{"formula": "Sr4In2N", "sg": "I41/amd, tetragonal", "case": "r2SCAN-optimized geometry", "xc": "r2SCAN+SOC + Boltzmann transport with a constant mean free path", "remark": "the same calculation in r2SCAN missed its lab check; so anisotropic that a polycrystal's value can lie far from the mean", "normal Hall coefficient at 295 K (low field along a, negative for n-type conduction) [×10⁻¹⁰ m³/C]": 15.7, "low-field ordinary Hall coefficient RH at 295 K for B ∥ c [×10⁻¹⁰ m³/C]": 9.33, "ordinary Hall effect (OHE) coefficient averaged over orientations at 295 K (weak field, negative for electrons) [×10⁻¹⁰ m³/C]": 13.6}
{"formula": "reaction [Zr(OH)2(H2O)6]²⁺ + C2H5NO2 ⇌ [Zr(C2H5NO2)(OH)2(H2O)4]²⁺ + 2 H2O in aqueous solution", "case": "ligand, in any protonation state: glycinate", "xc": "PBE0-D3(BJ)/SMD//B3LYP-D4 with no outer waters", "remark": "not checked against measurements, and ωB97M-V/SMD's mean absolute error on binding constants is 8.1 log units", "logarithmic equilibrium constant log K at 25 °C": 6.7}
{"formula": "β-Si3N4(0001) with NH2 and NH coverages of 6.0 and 6.0 nm⁻²", "case": "etch step (*N)2(*NH)SiH + HF(g) + H2O(g) → (*N)2(*NH)SiF + H2(g) + H2O(g) (HF replacing H, with H2O as the proton's relay), simulation cell of 1.50 nm²", "xc": "HSE06-D3(BJ)//r2SCAN+rVV10", "lowest unoccupied eigenvalue of the reacted slab, referenced to the vacuum level, with no gas-phase products present [eV]": -0.74}
{"formula": "isolated neutral Sc–Sc atom pair", "case": "lowest electronic state found, head-on collision, vs. center-of-mass energy", "xc": "scalar-relativistic LDA", "remark": "not checked against measurements", "distance of closest approach r0 at E = 1 eV [Å]": 1.666, "distance of closest approach r0 at E = 3 eV [Å]": 1.582, "distance of closest approach r0 at E = 10 eV [Å]": 1.418, "distance of closest approach r0 at E = 30 eV [Å]": 1.203, "distance of closest approach r0 at E = 100 eV [Å]": 0.930, "distance of closest approach r0 at E = 300 eV [Å]": 0.708}
{"formula": "non-crystalline In-Ga oxide of metal composition In:Ga = 1:1", "case": "O atom (bonded to 2 In and 1 Ga; 3.66 Å from the defect) at interstitial H (charge +1; as a hydroxyl; nearest metals In at 2.6 Å, In at 2.7 Å, Ga at 2.8 Å, In at 2.8 Å and Ga at 2.9 Å)", "xc": "HSE06 on r2SCAN geometries", "remark": "such values missed their lab check; a learned potential made the glass", "¹⁷O quadrupole coupling constant (C_Q) [MHz]": 5.91}
{"formula": "gas-phase dissociation SnMe4 → SnMe3 + CH3", "xc": "B2GP-PLYP-D3(BJ)//ωB97X-D3(BJ)", "remark": "not checked against measurements", "0 K bond dissociation energy [eV]": 2.93}
{"formula": "H-passivated Si(100)-(2×1), each dimer atom bonded to one H", "case": "reaction Si-H* + AlCl3 → Si-AlCl2* + HCl (ligand exchange on a hydrogen-ended surface), A = 1.18 nm² per surface cell", "xc": "transition-state theory on r2SCAN+rVV10", "remark": "not checked against measurements; the products lie above the transition state", "log10(rate/s⁻¹) per free site from the gas at 1 Torr, 100 °C": -8.6, "log10(rate/s⁻¹) per free site from the gas at 1 Torr, 200 °C": -6.4, "log10(rate/s⁻¹) per free site from the gas at 1 Torr, 300 °C": -4.9, "log10(rate/s⁻¹) per free site from the gas at 1 Torr, 400 °C": -3.8, "log10 k (s⁻¹) for barrier crossing from the adsorbed state, 100 °C": -6.3, "log10 k (s⁻¹) for barrier crossing from the adsorbed state, 200 °C": -2.2}
{"formula": "the aqueous cleavage of the Si-N bond of Si(OSiH3)(NH2)2-NHSiH3 (a cluster model of silicon oxynitride) by OH⁻", "case": "3 further explicit waters, etchant at 1 mol/L, associative path", "xc": "PBE0-D3(BJ)/SMD//B3LYP-D4", "remark": "this method missed its lab check; the change with temperature is unreliable; ωB97M-V's Si-N barriers are far below those from measured etch rates", "log10 of the reaction rate per bond in 1/s from the Eyring equation at 80 °C with 1 M etchant": 2.7}
{"formula": "model SiOCH: methylated a-SiO2, 2.8 Si-CH3 nm⁻², 1.4 OH nm⁻²", "case": "reaction [C2H3O2]* + MoCl5 → Cl* + [C2H3O2]MoCl4 at a full inhibitor layer of acetic acid (bound by AcOH + OH* → C2H3O2* + H2O; 0.7 per nm²), A = 1.45 nm² per cell", "xc": "HSE06-D3(BJ)//r2SCAN+rVV10", "remark": "not checked against measurements; from a constrained structure, not a true saddle; one patch of a glass that a learned potential made; the slab may have a lower form", "ΔETS (vs. separated reactants) [eV]": 0.69, "activation energy from the adsorbed state [eV]": 1.35}
{"formula": "a 3-layer stack of H-MoTe2 in AbA BcB CaC stacking", "case": "sites lettered from the bottom, anions in capitals", "xc": "DFT (LDA)", "remark": "not checked against measurements", "lattice constant (fixed at the monolayer value) [Å]": 3.465, "Δφ (electrostatic potential in vacuum, above minus below) [mV]": -139.2, "out-of-plane 2D polarization (positive upward) [pC/m]": -1.233}
{"formula": "4H-SiC", "case": "(C_i + P_Si) complex, 4H polytype, charge +1, spin 1, on the hexagonal site of Si, about Cs symmetry, nucleus: C with 4 Si at 1.85 to 1.89 Å, 2.73 Å from the atom with the most spin, mean of 2 alike", "xc": "DD-PBE0 on HSE06 geometries", "¹³C Fermi contact term a [MHz]": 15.3, "dipolar ¹³C hyperfine coupling constant T (A∥ = a_iso + 2T) [MHz]": 2.01, "Voronoi spin population of the atom [electrons]": 0.039}
{"formula": "a-Ta2O5 with an OH site density of 4.7 sites/nm²", "case": "tricarbonyl(trimethylenemethane)ruthenium adsorbed on a full inhibitor layer of aniline (bound by aniline + OH* → C6H6N* + H2O; 3.9 per nm²), A = 1.27 nm² per cell", "xc": "HSE06-D3(BJ)//r2SCAN+rVV10", "remark": "not checked against measurements; one patch of a glass that a learned potential made; the slab has a lower form", "energy of molecular adsorption, with negative values meaning bound [eV]": -0.56}
{"formula": "freestanding (11-20)-oriented film of wurtzite AlN (P63mc, 10 cation layers thick)", "case": "each surface carrying 1 added NH3 per 27 Å²", "xc": "r2SCAN+rVV10", "remark": "not checked against measurements; sensitive to the arrangement of H; the k-mesh can miss a band edge", "two-surface average ionization energy (IE) [eV]": 5.40, "average electron affinity (EA) of the top and bottom surfaces [eV]": 2.05, "calculated band gap (counting any surface states) [eV]": 3.36}
{"formula": "*NH3 → *NH2 + *H on the Al/Co-terminated CoAl(110) facet", "xc": "r2SCAN+rVV10//rev-vdW-DF2", "remark": "not checked against measurements; the slab's lower magnetic state isn't used", "reaction energy relative to isolated adsorbed species, without coadsorbate interactions [eV]": -0.46}
{"formula": "Hf(NEtMe)4 adsorbed on amorphous InGaZnO4 with 6.9 OH per nm²", "case": "coverage 0.43 per nm², reacted: HfC12H33N4 (with H from the surface, on Ga and O)", "xc": "rev-vdW-DF2//r2SCAN+rVV10", "remark": "not checked against measurements; one small patch, and a learned potential made the glass; the surface is metastable, as it has a lower form; other products may be lower", "adsorption energy of the reacted state relative to the gas-phase molecule (negative if exothermic) [eV]": -3.26}
{"formula": "gas-phase dissociative electron attachment e⁻ + Mg(allyl)2 → Mg(allyl)⁻ + allyl", "xc": "ωB97M-V//ωB97X-D3(BJ)", "remark": "not checked against measurements", "thermodynamic threshold (T = 0 K) [eV]": 1.19}